First-principles data

r2SCAN gives the rhombohedral CuCo₃(11-20) surface (R-3m) (6.1 Å thick) an average nearest-neighbor distance of 2.372 angstrom, a distance between the top and bottom atomic planes of the slab of 4.895 angstrom and a separation of the closest pair of atoms of 2.321 angstrom.
HSE06 predicts that the (010) surface of Y3Ir (Pnma) (4.6 Å film) (remark: doubtful: it includes the strain energy of another functional's geometry) has a γ_surf of 0.9 J m-2.